Computed values

crystal, symmetry, case, method, conduction band minimum below the vacuum level [eV]
Sb4SeTe5, No. 8, "(010) slab, 4.2 Å film", PBE+D3(BJ), 3.27